a-SiO₂ (4.1 F/nm²), C atom (bonded to H, 2 C and Hf; one of 5 alike) of intact adsorbed HfCp(NMe2)3, θ = 0.69 nm⁻² by PBEsol ΔSCF on r2SCAN+rVV10 geometries (remark: not checked against measurements; one small patch, and a learned potential made the glass; the surface is metastable, as it has a lower form) => C 1s XPS chemical shift vs. C bonded to H, 2 C and Hf in the free HfCp(NMe2)3 molecule 0.48 eV